First-principles data

We ran GGA-PBEsol on Mn₂GaS₄ (Fd-3m) (remark: not the ground state) and found that its lowest zone-center optical phonon frequency (negative if imaginary) is 72.34 cm⁻¹.
We ran HSE06 on CuZnS₂O₈ (C2/m) and found that its mean atomic volume is 11.4 Å^3/atom.
When Sr4CoNi3Ga8 (Cm) is calculated with r²SCAN, the mass density is 5.923 g/cm3, the mean distance to the closest neighbouring atom is 2.596 Å, the lattice constant a is 8.062 Å, the b is 14.11 Å, the c-axis lattice parameter is 5.986 Å and the conventional-cell β is 109.7 °.
When MoTlO4 (Cmmm) is calculated with BEEF-vdW, the formation energy from the elements is -1.34 eV atom⁻¹.
When LaYO₃ (R-3) (P = 6 GPa) is calculated with SCAN, the mean atomic volume is 15.2 Å^3/atom.
When CdZrSi₂O₇ (C2) ([100] axis strained uniaxially by -4.5%) is calculated with G0W0+BSE, the lowest direct exciton binding energy is 0.604 eV, the spectral position of the lowest-energy bright exciton is 5.961 eV and the real part of the complex refractive index at 589 nm with excitonic effects is 1.836.
When D019 MoCo₃ (P6₃/mmc) ([1-100] axis strained uniaxially by -1%) is calculated with EAM (force field), the strain energy is -45.28 meV atom⁻¹ and the uniaxial stress (+ tensile, − compressive) is 7.074 GPa.
When C6H3F5O3Se (P-1) (at 1 GPa) is calculated with HSE06+D3(BJ) (remark: without LO-TO splitting), the highest optical phonon frequency at Γ is 3432 cm⁻¹.
When Ir₃Se₄ (R-3m) is calculated with TM, the average DOS within approximately ±0.2 eV of the Fermi level is 0.769 states/eV per atom.
We ran r²SCAN on MgHg3S4 (R3m) and found that its mean atomic volume is 25.2 Å^3/atom.
When VSb3Te8 (R-3m) is calculated with vdW-DF, the net magnetic moment μ is 0.12 μ_B/atom.
When RbICl₆ (R-3m) is calculated with GGA-PBEsol (remark: doubtful: two programs disagree under PBEsol), the median energy of optical excitations is 3.703 eV.